Calculated properties

transition-state theory on ωB97M-V//r2SCAN+rVV10 gives the ligand transfer F* + SiBr4 → Br* + SiFBr3, which hands Br to a top Zn atom (originally bonded to 4 F and 1 O) on fluorinated (10$\bar{1}$0) facet of wurtzite-phase ZnO carrying 11.9 F per square nanometre (surface area of 1.34 nm² per cell) (remark: r2SCAN+rVV10 missed its lab check on barriers; the surface is metastable, as it has a lower form) a log10 r (r in s⁻¹ per free site) from the gas phase at 1 Torr, 150 °C of 1.5, a log10 r (r in s⁻¹ per free site) from the gas phase at 1 Torr, 250 °C of 1.3, a log10 r (r in s⁻¹ per free site) from the gas phase at 1 Torr, 350 °C of 1.2, a log10 of the rate coefficient in s⁻¹ for crossing the activation barrier from the adsorbed state, 150 °C of 7.1, a log10 of the rate coefficient in s⁻¹ for crossing the activation barrier from the adsorbed state, 250 °C of 8.0 and a log10 of the rate coefficient in s⁻¹ for crossing the activation barrier from the adsorbed state, 350 °C of 8.7.
transition-state theory on ωB97M-V//r2SCAN+rVV10 gives the reaction H2 → H* + H* (dissociative adsorption) on clean (0001) facet of α-phase Al$_2$O$_3$ (A = 1.37 nm² per surface cell) (remark: r2SCAN+rVV10 missed its lab check on barriers) a log10 r (r in s⁻¹ per free site), from the gas phase at 1 Torr and 100 °C of -6.0, a log10 r (r in s⁻¹ per free site), from the gas phase at 1 Torr and 200 °C of -4.0, a log10 r (r in s⁻¹ per free site), from the gas phase at 1 Torr and 300 °C of -2.7, a log10 r (r in s⁻¹ per free site), from the gas phase at 1 Torr and 400 °C of -1.8 and a lg(k/s⁻¹), adsorbed state → TS, at 100 °C of 0.2.
transition-state theory on HSE06-D3(BJ)//r2SCAN+rVV10 predicts that the etch step (*O)3SiF + Cl2(g) → (*O)2SiClF + *OCl (Cl2 breaking the Si-O back bond) on amorphous SiO2 with 4.1 OH per nm² (at the Si that starts bonded to F at 1.58, O at 1.60, O at 1.61 and O at 1.63 Å, whose 1.63 Å bond breaks, 1.45 nm² cell) (remark: r2SCAN+rVV10 missed its lab check on barriers; a lower path may exist; one patch of a glass that a learned potential made; one site of one small amorphous model; the reference surface relaxed to a lower form; the surface is metastable, as it has a lower form) has a log₁₀ of the barrier-crossing rate (s⁻¹ per free site) from the gas phase at 25 °C and 1 Torr of -49.6, a log₁₀ of the barrier-crossing rate (s⁻¹ per free site) from the gas phase at 250 °C and 1 Torr of -27.2, a log₁₀ of the barrier-crossing rate (s⁻¹ per free site) from the gas phase at 600 °C and 1 Torr of -15.1, a log₁₀[k(25 °C)/s⁻¹] for reaction from the adsorbed complex of -46.6, a log₁₀[k(250 °C)/s⁻¹] for reaction from the adsorbed complex of -21.4 and a log₁₀[k(600 °C)/s⁻¹] for reaction from the adsorbed complex of -8.0.
transition-state theory on HSE06-D3(BJ)//r2SCAN+rVV10 with a CCSD(T) cluster correction predicts that the reaction PH3(g) → PH2* + H* (dissociative adsorption) at the two atoms of one dimer (bare Si and bare Si) on otherwise Cl-covered Si(001)-2×1 (2.36 nm² cell) (remark: r2SCAN+rVV10 missed its lab check on barriers) has a log10 r (r in s⁻¹ per free site), from the gas phase at 1 Torr and 800 °C of 4.6, a log10 r (r in s⁻¹ per free site), from the gas phase at 1 Torr and 1000 °C of 4.3, a lg(k/s⁻¹), adsorbed state → TS, at 400 °C of 6.4, a lg(k/s⁻¹), adsorbed state → TS, at 600 °C of 7.8, a lg(k/s⁻¹), adsorbed state → TS, at 800 °C of 8.7 and a lg(k/s⁻¹), adsorbed state → TS, at 1000 °C of 9.4.
transition-state theory on ωB97M-V//r2SCAN+rVV10 gives the etch step (*N)2(*NH)SiF + H2(g) → (*N)2SiHF···*NH2 (H2 adding across the Si-N back bond (to *NH)) on β-Si3N4(0001) with 6.0 NH2 and 6.0 NH per nm² (1.50 nm² cell) (remark: r2SCAN+rVV10 missed its lab check on barriers) a log10 r (r in s⁻¹ per free site) from the gas phase at 1 Torr, 25 °C of -43.3, a log10 r (r in s⁻¹ per free site) from the gas phase at 1 Torr, 250 °C of -23.1 and a log10 r (r in s⁻¹ per free site) from the gas phase at 1 Torr, 600 °C of -12.4.
transition-state theory on RPBE//r2SCAN+rVV10 predicts that the ligand transfer F* + HCl → Cl* + HF, which hands Cl to a top Hf atom (originally bonded to 6 F) on amorphous HfF4 (1.39 nm² cell) (remark: r2SCAN+rVV10 missed its lab check on barriers; one site of one small amorphous model; the products lie above the transition state) has a log10 r (r in s⁻¹ per free site) from the gas phase at 1 Torr, 150 °C of -4.3, a log10 r (r in s⁻¹ per free site) from the gas phase at 1 Torr, 250 °C of -3.0 and a log10 r (r in s⁻¹ per free site) from the gas phase at 1 Torr, 350 °C of -2.2.
transition-state theory on r2SCAN+rVV10 gives the reaction PH3(g) → PH2* + H* (dissociative adsorption) at the two atoms of one dimer (bare Si and bare Si) on clean Si(001)-2×1, with one P atom just under the site (2.36 nm² cell) (remark: this method missed its lab check on barriers) a log10 r (r in s⁻¹ per free site), from the gas phase at 1 Torr and 800 °C of 4.7 and a log10 r (r in s⁻¹ per free site), from the gas phase at 1 Torr and 1000 °C of 4.4.
transition-state theory on r2SCAN+rVV10 gives the etch step H2O2(g) → H2O (near the surface, with no covalent bond to it) + O (on the site's neighbour Si and a further Ge), with the surface's Si-Ge parted (the first reaction of H2O2 near the Si-Si back bond of (*Ge)(*GeH)(*Si)SiH) on (2×1) Si$_{0.5}$Ge$_{0.5}$(100) with one hydrogen atom chemisorbed on each atom of the surface dimers (at a site with one Si that starts bonded to Si at 2.36, Si at 2.36, Si at 2.39 and Ge at 2.41 Å, 1.22 nm² cell) (remark: this method missed its lab check on barriers; another bond may react more easily; one random arrangement of the alloy) a log₁₀ of the barrier-crossing rate (s⁻¹ per free site) from the gas phase at 25 °C and 1 Torr of -3.8, a log₁₀ of the barrier-crossing rate (s⁻¹ per free site) from the gas phase at 250 °C and 1 Torr of -0.9, a log₁₀ of the barrier-crossing rate (s⁻¹ per free site) from the gas phase at 600 °C and 1 Torr of 0.8, a log₁₀[k(25 °C)/s⁻¹] for reaction from the adsorbed complex of 1.5, a log₁₀[k(250 °C)/s⁻¹] for reaction from the adsorbed complex of 6.3 and a log₁₀[k(600 °C)/s⁻¹] for reaction from the adsorbed complex of 8.8.
transition-state theory on RPBE//r2SCAN+rVV10 gives the reaction GaCl3(g) + H* → GaCl2* + HCl(g) (exchange with a surface group; the molecule's Cl atom bonds to the surface group's H atom, and the rest of the molecule stays on the surface) at a surface Ga atom on hydrogen-covered GaN(0001) (H coverage of 3/4 monolayer, surface supercell of 1.05 nm²) (remark: not checked against measurements; a lower path may exist) a log10 r (r in s⁻¹ per free site), from the gas phase at 1 Torr and 700 °C of -4.1, a log10 r (r in s⁻¹ per free site), from the gas phase at 1 Torr and 900 °C of -3.0, a log10 r (r in s⁻¹ per free site), from the gas phase at 1 Torr and 1100 °C of -2.2, a lg(k/s⁻¹), adsorbed state → TS, at 700 °C of 5.2, a lg(k/s⁻¹), adsorbed state → TS, at 900 °C of 6.6 and a lg(k/s⁻¹), adsorbed state → TS, at 1100 °C of 7.6.
transition-state theory on rev-vdW-DF2//r2SCAN+rVV10 gives the etch step CH2F2(g) → CH2F (on 1 Hf and 1 O) + F (on 2 Hf) (CH2F2 breaking its C-F bond) on adsorbate-free m-HfO$_2$(001) (surface area of 1.06 nm² per cell) (remark: not checked against measurements; the surface is metastable, as it has a lower form) a log10 r (r in s⁻¹ per free site) from the gas phase at 1 Torr, 25 °C of -4.9, a log10 r (r in s⁻¹ per free site) from the gas phase at 1 Torr, 250 °C of -2.2, a log10 r (r in s⁻¹ per free site) from the gas phase at 1 Torr, 600 °C of -0.5, a log10 of the rate coefficient in s⁻¹ for crossing the activation barrier from the adsorbed state, 25 °C of -3.1, a log10 of the rate coefficient in s⁻¹ for crossing the activation barrier from the adsorbed state, 250 °C of 3.5 and a log10 of the rate coefficient in s⁻¹ for crossing the activation barrier from the adsorbed state, 600 °C of 7.1.
transition-state theory on r2SCAN+rVV10 predicts that the reaction O-Ti(OiPr)3* + O3 → O-Ti(OiPr)2(OCMe2-OOOH)* (oxidant's insertion; following O-H* + Ti(OiPr)4 → O-Ti(OiPr)3* + iPrOH; the grafted Ti is bonded to one O and one OH of the surface) on hydroxylated anatase-phase TiO$_2$ (001), terminal OH site density 4.7 per nm² (A = 1.28 nm² per surface cell) (remark: not checked against measurements; one determinant describes ozone poorly) has a log10 r (r in s⁻¹ per free site), from the gas phase at 1 Torr and 300 °C of 4.8 and a log10 r (r in s⁻¹ per free site), from the gas phase at 1 Torr and 400 °C of 4.4.
transition-state theory on HSE06-D3(BJ)//r2SCAN+rVV10 predicts that the etch step NF3(g) → 2 F (each on 1 Zr) + F (on 2 Zr) + N (on 1 O), which forms NO, where the NO is held as a cation (NF3 breaking its N-F bond) on adsorbate-free m-ZrO$_2$($\bar{1}$11) (surface area of 1.33 nm² per cell) (remark: not checked against measurements) has a log10 r (r in s⁻¹ per free site) from the gas phase at 1 Torr, 25 °C of -3.4, a log10 r (r in s⁻¹ per free site) from the gas phase at 1 Torr, 250 °C of -1.3, a log10 r (r in s⁻¹ per free site) from the gas phase at 1 Torr, 600 °C of 0.1, a log10 of the rate coefficient in s⁻¹ for crossing the activation barrier from the adsorbed state, 25 °C of 2.1, a log10 of the rate coefficient in s⁻¹ for crossing the activation barrier from the adsorbed state, 250 °C of 6.4 and a log10 of the rate coefficient in s⁻¹ for crossing the activation barrier from the adsorbed state, 600 °C of 8.8.